Calculated properties

| formula | symmetry | case | functional | remark | result |
|---|---|---|---|---|---|
| 4H-SiC | No. 186 | substitutional technetium impurity at the silicon site, 4H polytype, charge +1, spin 1, on the quasi-cubic site of Si, about C3v symmetry, nucleus: Si with 4 C at 1.87 to 1.91 Å, 3.09 Å from the atom with the most spin, mean of 3 alike | r²SCAN on HSE06 geometries | - | net spin on the atom (in its Voronoi cell) 0.021 electrons |
| isolated Cu adatom at the A-type step (square microfacet) of Mg(0001) | - | - | r²SCAN+rVV10 | this method missed its lab check on barriers; the adatom is metastable, as it's lower once it enters or rearranges the surface | hopping barrier on the upper terrace 0.049 eV; hopping barrier along the step's foot 0.562 eV; barrier for descending the step by a hop, from its upper edge 0.353 eV; Ehrlich-Schwoebel barrier by a hop (descent saddle less terrace saddle) 0.257 eV; barrier for descending the step by exchange, from its upper edge 0.002 eV; Ehrlich-Schwoebel barrier by exchange (descent saddle less terrace saddle) -0.094 eV |
| breaking of the Si–N bond by an aqueous H2PO4⁻ ion in a Si(OSiH3)3-NHSiH3 cluster representing silicon oxynitride | - | 3 further explicit waters, etchant at 1 mol/L, associative path | PBE0-D3(BJ)/SMD//B3LYP-D4 | this method missed its lab check | Gibbs energy of the reactant complex relative to the separated reactants (25 °C) 22.1 kJ/mol; Gibbs energy of the first transition state relative to the separated reactants (Si-O forms, 25 °C) 44.4 kJ/mol; Gibbs energy of the first intermediate relative to the separated reactants (adduct, 25 °C) 35.6 kJ/mol; Gibbs energy of the second transition state relative to the separated reactants (2 H transfers, 25 °C) 59.0 kJ/mol; Gibbs energy of the second intermediate relative to the separated reactants (adduct, 25 °C) 13.9 kJ/mol; Gibbs energy of the third transition state relative to the separated reactants (Si-N breaks, 25 °C) 27.0 kJ/mol |
| monolayer AlInSeTe2 in the α-In2Se3 structure (bottom to top: Te-Al-Se-In-Te) | - | the polar form is the one with its fourfold metal below, in a form that is polar, but stacked as AbBaC, on its own relaxed lattice | GGA-PBEsol | not checked against measurements; the gap closes away from the polar form, so it's sensitive to the k-mesh | energy relative to the polar form 13.02 meV per 5-atom cell |
| ordered Mg0.5Zn0.5Se | No. 115 | substitutional titanium impurity at the magnesium site, an ordered alloy | DD-RSH-CAM | less sure for a partly filled d or f shell; this method missed its lab check | transition level above valence band (+2/+1) 0.49 eV; transition level below conduction band (+2/+1) 3.27 eV; transition level above valence band (+1/0) 1.98 eV; transition level below conduction band (+1/0) 1.77 eV |
| bare molybdenum (110) substrate | - | band of the C-H stretch of CH3 bonded to two Mo and Pt (the highest in wavenumber of 3 such; one mode per cell) at the reacting site after the step Pt(MeCp)Me3 → Pt(MeCp)Me2* + Me*, 1.1 nm² cell | GGA-PBEsol | other bonds also changed, which the equation doesn't show; the product may have lower forms | mean length of the stretching bonds 1.107 Å |
| Cl-covered Ru(10-10) (1.1 Cl atoms per nm² on the terrace) | - | etch step *RuO2Cl + *Cl → RuO2Cl2(g) (the Ru is an adatom, and takes Cl from the terrace), 0.92 nm² cell | transition-state theory on rev-vdW-DF2//r²SCAN+rVV10 | not checked against measurements; its electronic state is in doubt; r2SCAN+rVV10's magnetism here may be an artefact; the products lie above the transition state | log10 of the rate constant of crossing the barrier in s⁻¹ (25 °C) 3.2; log10 of the rate constant of crossing the barrier in s⁻¹ (250 °C) 7.3; log10 of the rate constant of crossing the barrier in s⁻¹ (600 °C) 9.4 |
| alpha-TeO2 | - | substitutional selenium impurity at the oxygen site | HSE | not converged with the cell's size; the host's gap may be too narrow | transition level above valence band (+4/+2) 1.20 eV; transition level below conduction band (+4/+2) 2.99 eV |
| hydroxylated α-Al2O3(0001), with 15.3 bridging OH per nm² | - | Cl atom (in Cl2Sb; bonded to Sb; accepting an H bond from O; one of 2 alike) of the adsorbed product of the step O-H* + SbCl3 → O-SbCl2* + HCl, coverage 0.73 per nm² | PBEsol ΔSCF on r²SCAN+rVV10 geometries | its lab check passed, but had no case like this; the product may have lower forms; less sure, as electrons probably drifted into a level that the hole pulls down | core-level Cl 2p3/2 binding energy (from the vacuum level of the adsorbate-free surface, calibrated to one measured line) 202.64 eV |
| TiSi2O6 (amorphous) | - | one H2O molecule, at one cell's bottleneck, in a ring of 3 Ti, 6 Si and 9 O atoms, centred 2.05 Å from the nearest atom of the undisturbed glass, closest contact H to O 1.85 Å | r²SCAN on r²SCAN+rVV10 geometries | not checked against measurements; a learned potential made the glass; bonds of the glass change; a lower path may be missing | barrier to permeation (highest point of the easiest path through the glass, relative to the free gas) 0.40 eV; barrier to diffusion (highest point of the easiest path through the glass, relative to the lowest site) 1.81 eV |
| amorphous In-Ga-Zn oxide (In:Ga:Zn = 3:1:2) | - | Ga atom (bonded to 4 O; 3.68 Å from the defect) at an O vacancy (charge 0; the missing O was bonded to 1 In and 2 Zn; nearest metals Zn at 1.7 Å, Zn at 1.8 Å, In at 1.8 Å, In at 3.2 Å and Ga at 3.5 Å) | LAK on r²SCAN geometries | such values missed their lab check; a learned potential made the glass | quadrupole coupling C_Q of ⁷¹Ga 9.9 MHz |
| HfSiO4 | No. 141 | substitutional phosphorus impurity at the silicon site neighboring a vacant hafnium site, in its lowest form at each charge | HSE | not checked against measurements | lowest principal value of the elastic dipole (positive if it expands the crystal) (charge -1, Fermi level at the valence band top) -0.1 eV; middle principal value of the elastic dipole (positive if it expands the crystal) (charge -1, Fermi level at the valence band top) 7.5 eV; highest principal value of the elastic dipole (positive if it expands the crystal) (charge -1, Fermi level at the valence band top) 12.9 eV |
| a-Ga2O3 | - | O atom (bonded to 3 Ga at 1.82 to 1.98 Å) (the lower in coupling of 2 such), defect-free, quenched sample 5 | r²SCAN | such values missed their lab check; a learned potential made the glass | quadrupole coupling C_Q of ¹⁷O 4.59 MHz; field-gradient asymmetry η 0.63 |
| adsorbate-free rutile-type SnO2(110) | - | ordered monolayer of the alcohol C10H5F17O (R-OH → RO* + H*, R = 1H,1H,2H,2H-perfluorodecyl, H* on a surface anion), 2.33 molecules per nm², 1 per cell | r²SCAN+rVV10 on rev-vdW-DF2 geometries | not checked against measurements; sensitive to the slab's thickness | reaction energy per molecule (from the uncoated surface and the gas, negative if favourable) -2.79 eV |
| gaseous MoHF4 | - | name: tetrafluorohydridomolybdenum | G0W0@ωB97X-D3(BJ)//ωB97X-D3(BJ) | not checked against measurements | binding energy of occupied level 13 (counted from the highest, with levels of like energy grouped) 18.6 eV; binding energy of occupied level 14 (counted from the highest, with levels of like energy grouped) 35.6 eV; binding energy of occupied level 15 (counted from the highest, with levels of like energy grouped) 36.4 eV; binding energy of occupied level 16 (counted from the highest, with levels of like energy grouped) 37.1 eV; binding energy of occupied level 17 (counted from the highest, with levels of like energy grouped) 37.8 eV |
| adsorbate-free Ir(111) | - | recoil ejection of Ir from the surface, kick 25° from the outward normal at a random open azimuth to the Ir atom, which has 9 Ir-Ir bonds to the surface and is outermost, 0.76 nm² cell at 0 K, one trajectory after a recoil of 12.25 eV | r²SCAN molecular dynamics | - | gain in potential energy (at 18.33 fs) 1.24 eV; gain in potential energy (at 34.98 fs) 2.41 eV; gain in potential energy (at 52.63 fs) 3.51 eV; gain in potential energy (at 71.57 fs) 4.76 eV; gain in potential energy (at 95.93 fs) 6.12 eV; gain in potential energy (at 123.13 fs) 7.24 eV |
| a-InGaZnO (In:Ga:Zn = 1:2:1) | - | O atom (bonded to 3 Ga; 2.58 Å from the defect) at an O vacancy with two H 2.2 and 4.7 Å away (charge +2; as one H on metal and a hydroxyl; the missing O was bonded to 2 In, 1 Ga and 1 Zn; the metals nearest to the vacant site are Zn at 2.0 Å, Ga at 2.1 Å, In at 2.5 Å, In at 2.9 Å and Ga at 3.2 Å) | r²SCAN | not checked against measurements; a learned potential made the glass; without the cell's charged background, about 0.2 eV higher per unit of positive charge; with the core hole its sign may differ | initial-state O 1s binding-energy shift (relative to its element's mean in the defect-free film) 0.22 eV; initial-state O 1s binding-energy shift (relative to the same atom without the defect) 0.14 eV |
| H interstitial near the amorphous HfO2/monolayer WSe2 interface | - | 5.3 Å into the amorphous HfO2 from interface 1, bonded to 1 O at charge +1, bonded to 3 Hf at charge -1 | TASK | one site in one model; shallow levels aren't counted; its depth differs with its charge | stable charge with the Fermi level at the VBM of monolayer WSe2 1 e; stable charge with the Fermi level at the CBM of monolayer WSe2 -1 e |
| TiSi | No. 62 | interstitial cobalt (Co_i) diffusion, axes b < c < a | r²SCAN | not checked against measurements | migration barrier (along [010]) 1.85 eV; migration barrier (in all three dimensions) 2.13 eV; solution energy at the highest saddle (against bulk Co) 3.59 eV |
| amorphous In-Zn oxide (In:Zn = 1:3) | - | O atom (bonded to 1 In and 3 Zn at 1.94 to 2.15 Å), defect-free, quenched sample 7 | r²SCAN | such values missed their lab check; a learned potential made the glass | quadrupole coupling C_Q of ¹⁷O -1.60 MHz; field-gradient asymmetry η 0.65 |
| Zr diffusion along the Σ13 (320)[001] symmetric tilt grain boundary in fcc Cu | - | - | r²SCAN | this method missed its lab check; may depend on the cell's width | activation energy in the easiest direction minus the bulk's -0.08 eV; activation energy in the easiest direction minus the bulk's, plus the segregation energy -1.37 eV |
| decomposition of chemisorbed or physisorbed CH2CC to surface-bound CHCC and H on Co/Si-terminated CoSi2(110) | - | - | rev-vdW-DF2 | not checked against measurements | reaction energy (each species adsorbed separately) 0.01 eV |
| water-induced Ge–Ge bond scission in the GeH2(GeH3)-GeH3 cluster model of germanium in aqueous solution | - | 2 further explicit waters, in pure water, an alternative to the lowest path found, direct path with no adduct | ωB97M-V/C-PCM//B3LYP-D4 | this method missed its lab check; rough, as a constrained structure stands in for a saddle; ωB97M-V's barriers for Ge and SiGe are far above those from measured etch rates | Gibbs energy barrier at 25 °C (largest rise from the reactants or any minimum reached first) 196.7 kJ/mol |
| α-cristobalite SiO2(101) surface with a single-silanol density of 4.9 nm⁻² | - | reaction O-Fe(iPr-amd)* + H2O → O-Fe(OH)* + HiPr-amd (co-reactant's ligand exchange; following O-H* + Fe(iPr-amd)2 → O-Fe(iPr-amd)* + HiPr-amd; the grafted Fe is bonded to one O and one OH of the surface; iPr-amd = N,N'-diisopropylacetamidinato), 1.63 nm² cell | RPBE//r²SCAN+rVV10 | r2SCAN+rVV10 missed its lab check on barriers; a higher saddle may lie on the way; a lower path may exist | activation barrier (from the adsorbed state) 0.56 eV; transition-state energy (relative to the separated reactants) 0.15 eV; reverse barrier (from the adsorbed products) 0.90 eV; overall barrier (largest rise from any state to a later one, desorption included) 0.56 eV |